Computed values

r2SCAN predicts that Co2Ni9As in P4/mmm, #123 has a formation energy of -0.04 eV per atom. SevenNet-0+D3(BJ) (machine-learned potential) gives XeBr2 in I4/mmm, #139 (remark: doubtful: it relaxed to a cell whose proportions differ from the given one's by over 8%) a formation energy of -0.04 eV per atom. r2SCAN+SOC predicts that HgPt5Pd2 in I4/mmm, #139 (remark: doubtful: it includes the strain energy of another functional's geometry) has a formation energy of -0.01 eV per atom. PET-OMat-S (machine-learned potential) gives TiW2TaC4 in P2/m, #10 a formation energy of -0.33 eV per atom. PBEsol gives TaAg4 in C2/m, #12 a formation energy of 0.32 eV per atom. RPA@PBEsol predicts that Co2P in Fm-3m, #225 (remark: doubtful: it includes the strain energy of another functional's geometry) has a formation energy of -0.39 eV per atom. When Co2P (Pnma) is measured, the formation enthalpy is -44.8 kcal/mol, or -0.648 eV/atom (298 K). BEEF-vdW predicts that LaRuC2 in Cmcm has a formation energy of -0.26 eV per atom. HSE06+D3(BJ) predicts that AuSi6F5 in Cmcm, #63 (remark: doubtful: it includes the strain energy of another functional's geometry) has a formation energy of -0.93 eV per atom. PET-OMat-S (machine-learned potential) predicts that Be12Ti in I4/mmm, #139 has a formation energy of -0.18 eV per atom. r2SCAN-L predicts that CsRbCu2H4 in F-43m, #216 has a formation energy of -0.15 eV per atom. r2SCAN+SOC predicts that Sc5PdZn4 in P4/mmm, #123 (remark: doubtful: it includes the strain energy of another functional's geometry) has a formation energy of -0.53 eV per atom. PBEsol predicts that Zr3S in P6322, #182 has a formation energy of -0.84 eV per atom. PBEsol+D3(BJ) predicts that Li2SiSe2S in Cmc21, #36 (remark: doubtful: it includes the strain energy of another functional's geometry) has a formation energy of -0.93 eV per atom. PBEsol predicts that PuS in Pm-3m has a formation energy of -1.74 eV per atom. Experimentally, PuS (Fm-3m) has a formation enthalpy of -105 kcal/mol (298 K). vdW-DF-C09 predicts that WTaMoCo5 in Cm, #8 (remark: doubtful: it includes the strain energy of another functional's geometry) has a formation energy of -0.08 eV per atom. MACE-MPA-0 (machine-learned potential) predicts that Sb8Te3 in R-3m, #166 (remark: doubtful: it includes the strain energy of another functional's geometry) has a formation energy of -0.06 eV per atom. PET-OMat-S (machine-learned potential) predicts that ScNiTiSi2 in C2/m has a formation energy of -0.81 eV per atom. PBEsol gives Ti3TaAl2N2 in P-6m2, #187 a formation energy of -1.19 eV per atom. r2SCAN predicts that Nb2N in I41/amd, #141 has a formation energy of -0.99 eV per atom. Experiment gives Nb2N (phase not stated) a formation enthalpy of -61.1 kcal/mol, or -0.883 eV/atom (298 K). MS1 gives TiRuRhTl in F-43m, #216 a formation energy of -0.36 eV per atom. LAK gives HfPtSSe3 in Cm, #8 (remark: doubtful: it includes the strain energy of another functional's geometry) a formation energy of -0.94 eV per atom. BEEF-vdW predicts that PtFe6Ni7 in P4/mmm, #123 (remark: doubtful: it includes the strain energy of another functional's geometry) has a formation energy of -0.03 eV per atom. r2SCAN predicts that SnGe4SeTe4 in I4/mmm, #139 has a formation energy of -0.07 eV per atom. PBEsol gives SrRh2SiGe in Fmm2 (Fmm2 order) a formation energy of -0.89 eV per atom. PBEsol gives NaCuBi2O2Se2 in P-4m2 a formation energy of -0.79 eV per atom. r2SCAN predicts that CoNi5 in P-62m, #189 has a formation energy of 0.02 eV per atom. SevenNet-0 (machine-learned potential) predicts that BiAlH6 in Fm-3m has a formation energy of 0.23 eV per atom. r2SCAN+rVV10 gives Sn2SSe3 in Cm, #8 (remark: doubtful: it includes the strain energy of another functional's geometry) a formation energy of -0.36 eV per atom. r2SCAN predicts that Ca2MgAsN in P4/mmm has a formation energy of -1.16 eV per atom. BLYP gives RuRhCo2Al4 in I4/mmm, #139 (remark: doubtful: it includes the strain energy of another functional's geometry) a formation energy of -0.70 eV per atom. vdW-DF2 predicts that AuInSe2 in R-3m, #166 has a formation energy of -0.32 eV per atom. HSE06 predicts that Si4Se5S in C2/m, #12 (remark: doubtful: it includes the strain energy of another functional's geometry) has a formation energy of -0.13 eV per atom.